Simulation summary

Compound  Space group  Functional  NaMgAs–NaZnAs mixing energy (P4/nmm endmembers as reference) [meV per atom]
Na2MgZnAs2  P-4m2  LDA  -8.668